Simulation summary

ZnCaPI (space group R3m), neutral Zn-site vacancy, cell size N_atoms = 28 / DFT-PBE / mean outward relaxation of the nearest neighbours around the defect: 0.132 Å / maximum change in position of a host atom: 0.136 Å
ordered Hf0.5Zr0.5O2 (space group P-4m2), neutral Hf-site vacancy, cell size N_atoms = 24 / DFT-PBE / mean outward relaxation of the nearest neighbours around the defect: 0.113 Å / maximum change in position of a host atom: 0.203 Å
ZnBaAsF (space group P4/nmm), neutral Zn-site vacancy, cell size N_atoms = 32 / DFT (r2SCAN) / mean outward relaxation of the nearest neighbours around the defect: -0.005 Å / maximum change in position of a host atom: 0.098 Å
gold lead phosphide Au2PbP2 (space group Cmcm), neutral Au-site vacancy (2-fold site), cell size N_atoms = 30 / DFT-PBEsol / mean outward relaxation of the nearest neighbours around the defect: -0.200 Å / maximum change in position of a host atom: 0.211 Å
ordered Ge0.625Si0.375 (space group P3m1), neutral Si-site vacancy (site 3 of 3), cell size N_atoms = 32 / DFT-PBEsol / mean outward relaxation of the nearest neighbours around the defect: -0.163 Å / maximum change in position of a host atom: 0.377 Å
strontium hafnium zirconium oxide Sr2HfZrO6 (space group P4/mbm), neutral Hf-site vacancy, cell size N_atoms = 40 / DFT-PBE / mean outward relaxation of the nearest neighbours around the defect: 0.080 Å / maximum change in position of a host atom: 0.221 Å
ordered Si0.5Ge2.5N4 (space group Pm), neutral Ge-site vacancy (site 3 of 5), cell size N_atoms = 28 / DFT (r2SCAN) / mean outward relaxation of the nearest neighbours around the defect: -0.009 Å / maximum change in position of a host atom: 0.293 Å
Hf8N5 (space group P-4m2), neutral N vacancy (site 4 of 4), 26-atom cell / DFT (r2SCAN) / mean outward relaxation of the nearest neighbours around the defect: 0.040 Å / maximum change in position of a host atom: 0.060 Å
Ni6GeSi (space group P4/mmm), neutral Ge-on-Ni antisite (next to 8 Ni and 4 Si), 32-atom cell / DFT-PBE / mean outward relaxation of the nearest neighbours around the defect: 0.028 Å / maximum change in position of a host atom: 0.158 Å
PtSnS2Se2 (space group P2/m), neutral S-on-Se antisite defect, cell size N_atoms = 24 / PBE+D3(BJ) / mean outward relaxation of the nearest neighbours around the defect: -0.014 Å / maximum change in position of a host atom: 0.038 Å
ordered Zr0.75Ti0.25O2 (space group I-42m), neutral Zr-site vacancy (8-fold site), cell size N_atoms = 24 / DFT-PBE / mean outward relaxation of the nearest neighbours around the defect: 0.221 Å / maximum change in position of a host atom: 0.477 Å
ScYSi2O7 (space group C2/m), neutral O-site vacancy (site 5 of 5), cell size N_atoms = 44 / DFT (r2SCAN) / mean outward relaxation of the nearest neighbours around the defect: -0.224 Å / maximum change in position of a host atom: 0.224 Å
lithium magnesium silicide Li2MgSi (space group P-43m), neutral Mg-site vacancy (next to 8 Li, 2 Mg and 4 Si), cell size N_atoms = 32 / DFT-PBEsol / mean outward relaxation of the nearest neighbours around the defect: -0.241 Å / maximum change in position of a host atom: 1.006 Å
ordered GaSe0.75S0.25 (space group P3m1), neutral Se-on-S antisite defect (site 1 of 2), cell size N_atoms = 48 / PBE+D3(BJ) / mean outward relaxation of the nearest neighbours around the defect: 0.057 Å / maximum change in position of a host atom: 0.058 Å
hafnium silicate (space group I-4m2), neutral Si-on-Hf antisite defect, +1% biaxial epitaxial strain on (001) (ordered-phase indexing), 24-atom simulation cell / DFT-PBE / mean outward relaxation of the nearest neighbours around the defect: -0.266 Å / maximum change in position of a host atom: 0.266 Å
Mo2W2S5Se3 (space group Pm), neutral Mo-on-W antisite defect (next to 4 S and 2 Se), cell size N_atoms = 24 / PBE+D3(BJ) / mean outward relaxation of the nearest neighbours around the defect: -0.002 Å / maximum change in position of a host atom: 0.007 Å
InAl3Sb4 (space group Amm2), neutral In vacancy, 32-atom cell / DFT-PBEsol / mean outward relaxation of the nearest neighbours around the defect: -0.444 Å / maximum change in position of a host atom: 0.498 Å
MoTaS2Se2 (space group P-6m2), neutral Ta-site vacancy, -3% biaxial epitaxial strain on (0001) (ordered-phase indexing), 24-atom simulation cell / PBE+D3(BJ) / mean outward relaxation of the nearest neighbours around the defect: -0.039 Å / maximum change in position of a host atom: 0.067 Å
SnSi2Ge3 (space group Cm), neutral Sn-on-Si antisite defect (next to 2 Ge, 1 Si and 1 Sn), cell size N_atoms = 36 / DFT-PBEsol / mean outward relaxation of the nearest neighbours around the defect: 0.163 Å / maximum change in position of a host atom: 0.173 Å
NiAs-type CuSn (space group P6_3/mmc), neutral Sn-on-Cu antisite defect, cell size N_atoms = 32 / DFT-PBEsol / mean outward relaxation of the nearest neighbours around the defect: 0.176 Å / maximum change in position of a host atom: 0.218 Å
intermetallic Au5CuSn6 (space group P-3m1), neutral Au-site vacancy (site 2 of 3), cell size N_atoms = 36 / DFT-PBEsol / mean outward relaxation of the nearest neighbours around the defect: -0.122 Å / maximum change in position of a host atom: 0.134 Å
zinc blende ZnO, neutral O-site vacancy, cell size N_atoms = 32 / DFT-PBEsol / mean outward relaxation of the nearest neighbours around the defect: -0.212 Å / maximum change in position of a host atom: 0.212 Å
orthorhombic palladium disulfide, neutral S-on-Pd antisite defect, cell size N_atoms = 24 / rev-vdW-DF2 / mean outward relaxation of the nearest neighbours around the defect: 0.095 Å / maximum change in position of a host atom: 0.134 Å
InGa3Se4 (space group P3m1), neutral In vacancy, under -1% of biaxial strain in the (0001) plane, 32-atom cell / PBE+D3(BJ) / mean outward relaxation of the nearest neighbours around the defect: 0.043 Å / maximum change in position of a host atom: 1.191 Å
lithium thallium telluride Li3TlTe3 (space group Pm-3m), neutral Tl-site vacancy, cell size N_atoms = 28 / DFT (r2SCAN) / mean outward relaxation of the nearest neighbours around the defect: 0.042 Å / maximum change in position of a host atom: 0.043 Å
YLaGeO5 (space group Pc), neutral Ge-site vacancy (site 1 of 2), cell size N_atoms = 32 / DFT (r2SCAN) / mean outward relaxation of the nearest neighbours around the defect: 0.301 Å / maximum change in position of a host atom: 0.999 Å
chalcopyrite ZnGeP2 (space group I-42d), neutral Zn-on-Ge antisite, 32-atom cell / DFT-PBE / mean outward relaxation of the nearest neighbours around the defect: 0.008 Å / maximum change in position of a host atom: 0.061 Å
ordered AlAs0.5Sb0.5 (space group R3m), neutral Sb-on-As antisite defect, cell size N_atoms = 28 / DFT-PBE / mean outward relaxation of the nearest neighbours around the defect: 0.147 Å / maximum change in position of a host atom: 0.161 Å
ordered Mg0.5Zn0.5Se (space group R3m), neutral Se-site vacancy (next to 3 Mg and 1 Zn), cell size N_atoms = 28 / DFT-PBEsol / mean outward relaxation of the nearest neighbours around the defect: -0.374 Å / maximum change in position of a host atom: 0.588 Å
beta-beryllium oxide, neutral O-site vacancy, cell size N_atoms = 32 / DFT (r2SCAN) / mean outward relaxation of the nearest neighbours around the defect: -0.044 Å / maximum change in position of a host atom: 0.059 Å
MoSeTe (space group P63mc), neutral Se vacancy, 24-atom cell / rev-vdW-DF2 / mean outward relaxation of the nearest neighbours around the defect: -0.046 Å / maximum change in position of a host atom: 0.057 Å
SrZrAs2 (space group R-3m), neutral Zr-on-Sr antisite, 28-atom cell / DFT-PBEsol / mean outward relaxation of the nearest neighbours around the defect: -0.173 Å / maximum change in position of a host atom: 0.175 Å